1. a-InGaZnO (In:Ga:Zn = 2:1:1), In atom (bonded to 5 O; 2.51 Å from the defect) at an O vacancy (charge 0; the missing O was bonded to 2 In and 2 Zn; nearest metals Zn at 1.6 Å, Zn at 1.9 Å, In at 2.1 Å, In at 2.5 Å and Ga at 3.4 Å): r2SCAN (remark: such values missed their lab check, which had only other elements; a learned potential made the glass) C_Q(¹¹⁵In) -157 MHz, EFG asymmetry parameter η 0.48
2. [Fe(NH₂OH)(H₂O)₅]³⁺ in aqueous solution, octahedral, sextet, ligand bound by 1 O on N, protonated at amine N; ligand, in any protonation state: hydroxylamine: B3LYP-D4/C-PCM with 12 explicit outer waters mean bond length from Fe to the ligand's O on N 1.968 Å, mean Fe–O(water) bond distance 2.050 angstrom, number of H-bonds donated to outer-shell waters 11, number of H-bonds accepted from outer-shell waters 1
3. amorphous InGaZnO4, Ga atom (bonded to 6 O at 1.92 to 2.09 Å), defect-free, quenched sample 4: HSE06 on r2SCAN geometries (remark: such values missed their lab check; a learned potential made the glass) ⁷¹Ga quadrupolar coupling constant C_Q 14.0 MHz
4. aqueous conversion of [Cu(HO2)3(H2O)]⁻ (square planar, doublet, ligand bound by 3 O, protonated at O ×3) to [Cu(HO2)2(H2O2)(OH)(H2O)]⁻ (square pyramidal, doublet, ligand bound by 2 O and 1 OH, protonated at O ×3 and coordinated O), balanced by liquid water; ligand, in any protonation state: peroxide: PBE0-D3(BJ)/SMD//B3LYP-D4 with no outer waters (remark: not checked against measurements) Gibbs energy change under standard-state conditions at 25 °C 24.8 kJ mol⁻¹
5. OsF₄ + O⁻ channel of DEA to gaseous OsOF₄: r2SCAN-D4//ωB97X-D3(BJ) (remark: not checked against measurements; a ground state's spin is unsure) 0 K thermochemical limit for the reaction 3.64 eV
6. wurtzite GaN with Mg on 12.5% of the cation sites and compensating vacancies on 4.17% of the N sites, stress-free, one quasi-random Ga42Mg6N46 cell: r2SCAN+rVV10 (remark: not checked against measurements) ε⊥^S (static, E ⊥ c) 9.98, static dielectric constant along c at fixed strain 11.10
7. N on O's site in amorphous In-Zn oxide (In:Zn = 1:1), at an O site originally bonded to Zn at 1.92 Å, Zn at 1.96 Å, Zn at 2.04 Å, In at 2.21 Å: HISS (remark: a learned potential made the glass; not checked against measurements, and a related check on crystals missed; a single hole may be bound too weakly; one site in one model; includes a lasting rearrangement of the glass) correlation energy U including structural relaxation -0.49 eV
8. H/Si₀.₅Ge₀.₅(100)-(2×1) with two H per dimer (one on each atom), band of the bend of GeH bonded to Ge and two Si (2 modes per cell) at the reacting site after the step Si-H* + HfCl4 → Si-HfCl3* + HCl, A_cell = 1.2 nm²: r2SCAN+rVV10 (remark: not checked against measurements; this method's intensities are noisy on Si and Ge, and weak ones by twofold or more; one random arrangement of the alloy; the product may have lower forms) IIR per cell (E ⊥ surface) 0.5 km/mol